{"compound": "Cl-covered monoclinic HfO₂(-111) with 2.3 terminal (on-top) and 6.9 bridging Cl per nm²", "system": "recoil ejection of O from the surface, kick 50° from the outward normal at a random open azimuth to the O atom with 3 O-Hf bonds to the surface, 2.20 Å below the highest atom, 1.31 nm² cell at 0 K, single trajectory after a 14.02 eV recoil", "method": "r²SCAN molecular dynamics", "remark": "may be off, as the trajectory didn't conserve energy well", "perpendicular kinetic energy E⊥ of O at 6.41 fs [eV]": 5.48, "perpendicular kinetic energy E⊥ of O at 12.99 fs [eV]": 3.68, "perpendicular kinetic energy E⊥ of O at 22.59 fs [eV]": 1.49, "perpendicular kinetic energy E⊥ of O at 36 fs [eV]": 1.08, "perpendicular kinetic energy E⊥ of O at 49.25 fs [eV]": 0.88, "perpendicular kinetic energy E⊥ of O at 69.83 fs [eV]": 0.26}